{"compound": "Ta5AlSi2", "space_group": "#69", "system": "indium atom occupying an aluminum lattice site (In(Al)), 1 in 4", "method": "r2SCAN meta-GGA", "substitution energy [eV]": 1.3}
{"compound": "MnIr5", "system": "(010) slab, about 11 Å thick", "method": "BEEF-vdW", "computed band gap [eV]": 0.0}